PBE run on Li2SnF6 (lithium hexafluorostannate) [No. 162], ε_[11-20] = +0.5%, uniaxial (remark: without LO-TO splitting) finished: highest Γ-point phonon frequency = 530 cm^-1
PBEsol run on OsNi2Si [No. 225] (remark: without LO-TO splitting) finished: highest Γ-point phonon frequency = 226 cm^-1